Relaxed structures from a DFT study of these cases:
- bulk polar (Pca21) Hf0.5Zr0.5O2; ordered alloy, stress-free
- bulk bcc W; stress-free
- a shorted capacitor of polar (Pca21) Hf0.5Zr0.5O2 (001) between W(110) electrodes; 8 cation planes thick, ordered alloy, bcc W strained to fit the film, abrupt single-domain model

They can include metastable forms, forms that only their symmetry keeps from distorting, and reference structures, such as a clean host or a free molecule. Many lattices were held, and may come from another functional. Learned potentials proposed many of the starting structures, and made any amorphous part.

A periodic stack of film and electrode (24 Hf, 96 O, 11 Pt, 44 W and 24 Zr atoms), relaxed in r2SCAN+rVV10 with its third lattice vector free:
199
Lattice="5.2453 0 0 0.0046 15.1053 0 0.0932 3.596 31.4961" pbc="T T T"
Hf 5.08 15.02 0.004
Zr 2.538 7.534 0.054
Hf 5.116 10.001 0.112
O 3.384 0.91 0.647
O 0.759 6.609 0.584
O 3.389 10.964 0.644
O 0.762 1.549 0.733
O 3.437 5.946 0.75
O 0.815 11.618 0.794
O 1.415 8.972 1.14
O 4.019 3.505 1.186
O 1.373 4.023 1.187
O 4.05 8.583 1.221
O 4.029 13.578 1.151
O 1.391 14.083 1.173
Hf 0.184 2.589 2.517
Hf 0.184 7.594 2.505
Zr 2.793 9.991 2.525
Hf 0.19 12.684 2.521
Zr 2.804 15.034 2.503
Zr 2.812 4.909 2.553
O 1.96 6.663 3.111
O 4.579 10.948 3.144
O 4.585 0.875 3.159
O 1.96 1.646 3.156
O 4.597 5.896 3.178
O 1.952 11.706 3.18
O 3.878 8.586 3.732
O 1.227 9 3.707
O 3.883 13.63 3.722
O 1.246 14.059 3.733
O 3.897 3.537 3.751
O 1.245 3.974 3.75
Zr 2.467 7.615 5.042
Hf 5.087 9.955 5.027
Hf 5.089 14.996 5.034
Zr 2.46 2.584 5.067
Hf 5.09 4.918 5.055
Zr 2.468 12.659 5.051
O 3.306 0.836 5.639
O 3.299 5.863 5.619
O 0.676 6.663 5.645
O 3.315 10.908 5.631
O 0.673 1.622 5.666
O 0.677 11.691 5.657
O 4.019 3.539 6.282
O 1.375 3.979 6.284
O 4.027 8.574 6.267
O 1.38 9.016 6.253
O 4.029 13.613 6.267
O 1.379 14.049 6.268
Hf 0.189 12.668 7.55
Hf 0.183 2.608 7.567
Zr 2.811 4.943 7.58
Hf 0.193 7.636 7.557
Zr 2.815 9.963 7.563
Zr 2.81 15.008 7.563
O 1.974 1.66 8.136
O 4.619 5.881 8.132
O 1.989 6.711 8.11
O 1.978 11.728 8.133
O 4.603 10.93 8.162
O 4.603 15.964 8.168
O 3.906 3.543 8.8
O 1.254 3.988 8.806
O 3.906 8.577 8.798
O 1.265 9.027 8.789
O 3.902 13.616 8.794
O 1.256 14.052 8.794
Zr 2.463 2.606 10.081
Hf 5.082 4.939 10.084
Zr 2.463 7.62 10.098
Hf 5.094 9.948 10.066
Zr 2.469 12.658 10.073
Hf 5.087 14.992 10.062
O 0.659 1.64 10.649
O 3.258 5.825 10.56
O 0.632 6.723 10.586
O 3.3 10.898 10.63
O 3.295 15.931 10.646
O 0.669 11.716 10.662
O 3.991 3.533 11.314
O 1.366 3.99 11.324
O 4.024 8.579 11.324
O 1.358 9.045 11.317
O 4.021 13.609 11.324
O 1.373 14.059 11.318
Hf 0.173 2.601 12.546
Zr 2.82 4.961 12.607
Hf 0.21 7.626 12.585
Zr 2.826 9.979 12.573
Hf 0.208 12.665 12.567
Zr 2.819 15.01 12.576
O 4.711 5.774 12.924
O 2.089 6.83 12.894
O 1.986 1.678 13.101
O 4.657 10.894 13.121
O 2.032 11.787 13.104
O 4.638 15.913 13.135
O 3.941 3.47 13.827
O 1.243 3.97 13.829
O 3.935 8.58 13.837
O 1.329 9.075 13.843
O 3.927 13.592 13.861
O 1.277 14.071 13.861
Zr 2.413 2.613 15.028
Hf 5.038 4.966 15.005
O 3.093 5.629 15.012
Zr 2.469 7.567 15.011
Hf 5.099 9.94 15.04
O 0.5 6.885 15.084
Zr 2.464 12.685 15.078
Hf 5.059 14.992 15.058
O 3.258 10.855 15.465
O 0.609 11.789 15.484
O 3.191 15.863 15.478
O 0.571 16.801 15.548
O 3.872 3.451 16.362
O 1.282 4.02 16.372
O 3.977 8.549 16.379
O 1.311 9.087 16.396
O 1.285 14.104 16.418
O 3.965 13.609 16.45
O 4.681 5.701 17.11
O 2.115 6.79 17.134
Hf 0.237 7.484 17.303
Zr 2.817 4.968 17.419
Zr 2.839 10.056 17.422
Hf 0.219 12.55 17.446
Hf 0.124 2.588 17.453
Zr 2.763 15.141 17.464
O 4.783 10.698 17.73
O 2.151 11.93 17.713
O 4.616 15.883 17.821
O 1.999 16.985 17.797
Pt 1.052 4.856 19.907
Pt 3.888 3.615 19.96
Pt 3.344 6.323 20.025
Pt 0.458 7.687 19.995
Pt 2.857 8.995 19.976
Pt 5.19 10.419 19.967
Pt 2.347 11.786 19.98
Pt 4.765 13.202 20.049
Pt 1.936 14.473 20.029
Pt 4.362 15.911 20.01
Pt 1.583 17.203 19.978
W 0.282 3.31 22.047
W 2.641 4.701 22.1
W 5.024 6.059 22.096
W 2.122 7.462 22.123
W 4.52 8.842 22.121
W 1.653 10.208 22.065
W 4.036 11.584 22.095
W 1.183 12.961 22.137
W 0.75 15.706 22.115
W 3.158 17.092 22.125
W 3.574 14.359 22.172
W 4.063 4.001 24.295
W 1.194 5.363 24.275
W 3.574 6.745 24.259
W 0.705 8.132 24.269
W 3.089 9.506 24.292
W 0.232 10.873 24.299
W 2.626 12.233 24.299
W 5.019 13.619 24.311
W 2.154 14.996 24.329
W 4.546 16.377 24.321
W 1.682 17.74 24.298
W 0.223 3.309 26.535
W 2.607 4.674 26.473
W 5.02 6.06 26.462
W 2.144 7.418 26.463
W 4.505 8.805 26.483
W 1.655 10.188 26.514
W 4.047 11.522 26.542
W 1.183 12.892 26.513
W 3.574 14.282 26.515
W 0.728 15.696 26.549
W 3.102 17.043 26.543
W 4.001 4.08 28.631
W 3.528 6.648 28.567
W 0.756 8.165 28.564
W 5.063 13.621 28.64
W 2.226 14.912 28.585
W 1.096 5.358 28.727
W 3.099 9.395 28.746
W 2.592 12.085 28.739
W 1.642 17.848 28.735
W 0.153 10.704 28.752
W 4.51 16.261 28.79
O 1.466 13.543 30.002
O 4.303 12.311 30.103
O 3.478 17.769 30.09
O 0.791 6.949 30.233
O 3.388 7.81 30.262
O 0.706 16.963 30.329
Zr 2.514 6.187 31.485
Hf 5.149 8.487 31.468
Zr 2.538 16.24 31.475

A periodic stack of film and electrode (24 Hf, 96 O, 11 Pt, 44 W and 24 Zr atoms), relaxed in r2SCAN+rVV10 with its third lattice vector free:
199
Lattice="5.2453 0 0 0.0046 15.1053 0 2.3964 2.2016 32.0697" pbc="T T T"
Hf 5.126 4.807 -0.002
O 3.401 0.911 0.526
O 3.365 5.939 0.528
O 0.778 11.633 0.514
O 0.75 1.586 0.603
O 0.75 6.528 0.722
O 3.428 11.047 0.656
O 1.409 3.936 1.243
O 4.035 8.577 1.201
O 1.386 9.022 1.193
O 4.062 13.669 1.235
O 1.423 14 1.226
O 4.042 3.561 1.258
Zr 2.831 10.01 2.439
Hf 0.212 12.613 2.412
Zr 2.837 15.038 2.446
Hf 0.211 2.573 2.47
Zr 2.81 4.992 2.457
Hf 0.197 7.618 2.458
O 1.967 1.628 3.146
O 1.952 11.685 3.148
O 4.589 0.894 3.162
O 4.57 5.946 3.184
O 1.956 6.671 3.175
O 4.594 10.965 3.184
O 3.881 3.587 3.733
O 1.241 3.975 3.73
O 3.885 8.615 3.722
O 1.245 9.006 3.724
O 3.884 13.642 3.716
O 1.237 14.024 3.707
Zr 2.49 2.603 4.999
Hf 5.102 4.933 4.995
Zr 2.488 7.645 5.003
Hf 5.11 9.962 4.991
Zr 2.488 12.668 4.984
Hf 5.114 14.985 4.978
O 3.346 0.874 5.664
O 0.711 1.597 5.686
O 3.345 5.919 5.686
O 0.717 6.635 5.71
O 3.348 10.948 5.678
O 0.719 11.664 5.703
O 1.418 14.035 6.245
O 4.057 3.57 6.262
O 1.413 3.966 6.258
O 4.062 8.604 6.266
O 1.416 9.003 6.267
O 4.062 13.635 6.253
Hf 5.444 2.603 7.511
Zr 2.816 4.956 7.525
Hf 5.449 7.642 7.527
Zr 2.827 9.985 7.528
Hf 5.447 12.668 7.512
Zr 2.824 15.018 7.511
O 4.587 0.905 8.22
O 1.963 1.634 8.19
O 4.591 5.944 8.232
O 1.961 6.671 8.217
O 4.592 10.974 8.237
O 1.966 11.703 8.198
O 3.89 3.579 8.784
O 1.243 3.975 8.784
O 3.894 8.609 8.799
O 1.251 9.013 8.806
O 3.892 13.645 8.779
O 1.249 14.044 8.776
Zr 2.485 2.598 10.04
Hf 5.105 4.944 10.046
Zr 2.487 12.657 10.045
Hf 5.106 15.001 10.032
Zr 2.482 7.638 10.07
Hf 5.1 9.964 10.061
O 3.336 0.871 10.717
O 5.951 1.607 10.73
O 3.332 5.904 10.719
O 3.333 10.932 10.73
O 5.95 11.682 10.73
O 5.953 6.65 10.761
O 4.05 3.569 11.316
O 1.412 3.97 11.307
O 4.052 8.593 11.342
O 4.058 13.634 11.308
O 1.411 14.038 11.306
O 1.405 9.011 11.355
Hf 5.444 2.601 12.545
Zr 2.819 4.956 12.575
Hf 5.46 7.643 12.598
Zr 2.837 9.985 12.604
Hf 5.448 12.66 12.558
Zr 2.826 15.006 12.559
O 1.962 1.635 13.212
O 4.627 5.894 13.226
O 1.997 6.702 13.233
O 4.634 10.924 13.235
O 1.995 11.74 13.193
O 4.6 15.994 13.244
O 1.257 3.967 13.832
O 3.897 13.62 13.837
O 1.246 14.055 13.843
O 3.903 3.547 13.859
O 3.926 8.577 13.884
O 1.282 9.03 13.926
Zr 2.468 2.538 15.068
Hf 5.087 4.901 15.059
Zr 2.476 7.65 15.136
Hf 5.084 9.976 15.123
Zr 2.437 12.7 15.084
Hf 5.066 14.997 15.077
O 3.284 10.931 15.616
O 3.347 5.888 15.661
O 5.936 6.663 15.683
O 5.927 11.714 15.66
O 3.274 15.905 15.677
O 5.907 1.596 15.767
O 3.976 3.59 16.447
O 1.375 3.88 16.36
O 3.971 8.671 16.435
O 4.007 13.592 16.399
O 1.303 14.101 16.421
O 1.33 8.951 16.581
Hf 5.288 7.502 17.539
Hf 5.402 2.606 17.558
Zr 2.724 4.945 17.588
Zr 2.783 10.136 17.566
Hf 5.447 12.684 17.587
Zr 2.859 14.837 17.662
O 2.147 12.058 17.931
O 6.037 5.671 18.044
O 4.77 10.811 17.965
O 3.368 6.82 18.075
O 4.122 16.306 18.128
O 1.49 16.342 18.514
W 5.988 5.351 20.036
W 4.92 10.788 20.02
W 2.149 12.27 20.015
W 3.22 6.785 20.093
W 6.586 2.645 20.169
W 3.663 4.003 20.212
W 4.475 13.614 20.193
W 1.559 14.971 20.186
W 4.086 16.369 20.184
W 5.531 8.152 20.346
W 2.615 9.473 20.333
W 2.182 4.694 22.333
W 3.587 11.557 22.346
W 5.962 12.896 22.322
W 3.082 14.279 22.344
W 5.489 15.68 22.349
W 2.629 1.927 22.353
W 5.051 3.327 22.355
W 4.567 6.046 22.372
W 1.697 7.386 22.396
W 4.076 8.807 22.407
W 6.457 10.218 22.383
W 6.444 2.62 24.548
W 6.908 14.97 24.545
W 3.58 3.983 24.557
W 5.979 5.355 24.58
W 3.135 6.727 24.576
W 5.516 8.113 24.589
W 2.641 9.486 24.587
W 5.018 10.861 24.574
W 2.163 12.238 24.564
W 4.536 13.603 24.55
W 4.051 16.347 24.56
W 2.586 1.883 26.732
W 5.949 12.894 26.725
W 5.449 15.65 26.741
W 4.965 3.249 26.763
W 2.141 4.641 26.765
W 4.562 6.01 26.756
W 6.948 7.391 26.775
W 4.057 8.755 26.799
W 6.487 10.152 26.797
W 3.622 11.506 26.761
W 3.072 14.283 26.763
Pt 6.669 3.103 28.823
Pt 3.866 4.447 28.836
Pt 6.229 5.84 28.815
Pt 5.362 11.348 28.841
Pt 2.419 12.745 28.816
Pt 4.747 14.052 28.811
Pt 7.036 15.473 28.825
Pt 4.196 16.795 28.831
Pt 3.389 7.189 28.871
Pt 5.783 8.588 28.851
Pt 2.948 10.018 28.88
O 3.614 6.167 30.796
O 6.528 15.756 30.844
O 6.252 5.846 30.86
O 3.171 10.63 30.879
O 5.823 11.266 30.877
O 3.9 16.494 30.866
Zr 4.899 4.892 32.015
Zr 4.81 9.897 31.997
Hf 7.446 12.074 31.987
Zr 4.954 14.995 31.954
Hf 7.585 17.107 32.039
